Formula  Case  Functional  Remark  Zero-point energy contribution to the forward reaction barrier for hydrogen (¹H) [eV]  ZPE correction to the forward barrier (D) [eV]  Zero-point energy correction to the reverse barrier for hydrogen [eV]  Zero-point energy correction to the reverse barrier for deuterium [eV]  Zero-point energy of the products minus that of the reactants, with hydrogen [eV]  Reaction-energy shift from zero-point motion for ²H [eV]
a Si dangling bond (backed by two Si and one O) near the interface of HfO2 on Si(001)  0.4 Å into the Si from interface 1, the upper (001) face of Si against HfO2, total charge +1, reaction: Si-H + H on an anion → bare Si + H2  r2SCAN  one path at one site in one model; the end was held apart, and is no minimum; a doubtful saddle; no saddle lies above both ends; more than one step, with one saddle converged; only H's modes are counted; the same calculation in HSE06 missed its lab check  -0.167  -0.118  0.000  0.000  -0.167  -0.118
a Si dangling bond (backed by two N and one O) near the interface of Si2N2O on Si(001)  3.5 Å into the amorphous Si2N2O from interface 1, total charge 0, reaction: Si-H + H2O → Si-OH + H2  r2SCAN  one path at one site in one model; only H's modes are counted; not checked against measurements  -0.169  -0.119  -0.038  -0.027  -0.131  -0.093
a Si dangling bond (backed by three Si) near the interface of SiO2 on Si0.75Ge0.25(001) strained to Si  0.8 Å into the Si0.75Ge0.25 from interface 2, total charge 0, reaction: Si• + HCl → Si-Cl + H  r2SCAN  one path at one site in one model; the released atom ends up bonded, not free; only H's modes are counted; not checked against measurements  -0.130  -0.092  -0.084  -0.059  -0.046  -0.033
an O vacancy near the interface of HfO2/SiO2 on Si(001)  2.6 Å into the amorphous SiO2 from interface 1, the upper (001) face of Si against SiO2, total charge 0, reaction: among the atoms of Si-Si + HF, a step that breaks F-H and forms Hf-O, O-Hf, Si-H and Si-F  r2SCAN  one path at one site in one model; a more direct path may be much lower; the reactants have a lower arrangement; only H's modes are counted; not checked against measurements  -0.150  -0.106  -0.123  -0.087  -0.028  -0.020
V_O defect in the interface region of a-HfO2 on a-In2O3  1.3 Å into the amorphous In2O3 from interface 1, total charge 0, reaction: the O vacancy + H2 → 2 H on its cations  r2SCAN  one path at one site in one model; only H's modes are counted; not checked against measurements  -0.178  -0.126  -0.127  -0.090  -0.051  -0.036
an O vacancy near the interface of amorphous SiO2 on amorphous InGaZnO4  0.3 Å into the amorphous SiO2 from interface 1, total charge +1, reaction: H in the O vacancy → the vacancy + H on a nearby anion  r2SCAN  one path at one site in one model; may include a change elsewhere in the stack; only H's modes are counted; not checked against measurements  -0.079  -0.056  -0.165  -0.117  0.087  0.061
three-Ga-backed N dangling-bond trap near Si3N4 on polar-face GaN  0.8 Å into the GaN from interface 2, the N face, (000-1), of GaN against Si3N4, total charge 0, reaction: N-H + H′2 → N-H′ + HH′  r2SCAN  one path at one site in one model; more than one step, with one saddle converged; only H's modes are counted; not checked against measurements  -0.158  -0.112  -0.158  -0.112  0.000  0.000
a Si dangling bond (backed by two N and one O) near the interface of Si4O5N2 on Si(001)  4.1 Å into the amorphous Si4O5N2 from interface 1, total charge 0, reaction: Si• + NH3 → Si-NH2 + H  r2SCAN  one path at one site in one model; the bonds that change differ from those named; only H's modes are counted, with one too many at the saddle; not checked against measurements  -0.236  -0.167  0.057  0.040  -0.293  -0.207